Computed values

SCAN run on hexagonal InS (space group P6_3mc) finished: total energy with respect to the Pnnm structure = 308.2 meV atom⁻¹
LDA run on FeTe2 (space group P63/mmc) (remark: doubtful: it includes the strain energy of another functional's geometry) finished: total energy with respect to the Pnnm structure = 233.9 meV atom⁻¹
rigid-ion Morse (force field) run on Al2SiO5 (space group C2/c) finished: total energy with respect to the Pnnm structure = -14.81 meV atom⁻¹
r²SCAN run on tetragonal AgAs2 (space group I4/mcm) (remark: doubtful: it includes the strain energy of another functional's geometry) finished: total energy with respect to the Pnnm structure = 172.6 meV atom⁻¹
LDA run on pyrite-type CoTe2 (remark: doubtful: it includes the strain energy of another functional's geometry) finished: total energy with respect to the Pnnm structure = -2.41 meV atom⁻¹